| Formula | Symmetry | Functional | Average distance from Rb to its 3 nearest neighbors [Å] |
|---|---|---|---|
| H1 Rb1 Te1 | P21/m | HSE06 | 3.307 |